When gaseous GaH2 (name: gallium dihydride) is calculated with binary-encounter-Bethe (BEB) theory on G0W0 levels//ωB97X-D3(BJ) (remark: not checked against measurements), the Maxwellian EII rate coefficient at kT_e = 2 eV is 3.6e-16 m³/s, the Maxwellian EII rate coefficient at kT_e = 3 eV is 2.1e-15 m³/s, the Maxwellian EII rate coefficient at kT_e = 5 eV is 1e-14 m³/s and the Maxwellian EII rate coefficient at kT_e = 10 eV is 4.1e-14 m³/s.
We ran r2SCAN on HSE06 geometries on a barium-for-hafnium substitution (Ba$_{Hf}$) in monoclinic hafnium oxide (P2$_1$/c, No. 14) (charge -1, spin 1/2, about C1 symmetry, nucleus: Hf with 7 O at 2.00 to 2.75 Å, 2.75 Å from the atom with the most spin) (remark: this charge is never the stable one) and found that its atomic spin population (Voronoi partitioning) is -0.009 electrons.
We ran DD-PBE0 on r2SCAN geometries on a single Ir impurity atom in low-density glassy SiO$_2$ (q = 0, average of the lowest-energy sites of the cells) (remark: not checked against measurements; the glass is a bond-switching model) and found that its solution energy relative to a free Ir atom is -1.47 eV.
When the elementary step HI_ad → H_ad + I_ad on the Mo(110) surface in the presence of 1.8 coadsorbed CH$_2$CHCHCH$_2$ per nm² (surface cell area 1.12 nm²) is calculated with harmonic transition-state theory on r2SCAN+rVV10//rev-vdW-DF2 (remark: the same calculation in rev-vdW-DF2 missed its lab check on clean surfaces' barriers; the layer has a lower arrangement that the search missed; the saddle is mainly another motion than the bond's breaking), the log10 of the forward rate coefficient in s⁻¹ at 200 °C is 10.9, the log10 of the forward rate coefficient in s⁻¹ at 300 °C is 11.1, the log10 of the forward rate coefficient in s⁻¹ at 400 °C is 11.3 and the lg(k$_{rev}$/s⁻¹) at 300 °C, site-normalised, unit coverages is -14.1.